Computed values

Ag3TlTiS4 [P-43m] by vdW-DF3-opt2 -> calculated VBM–CBM gap 1.4 eV